crystal, space group, method, calculated least direct gap [eV]
Cs2NaPt3RhTe6, R-3m, DFT-HSE06, 1.26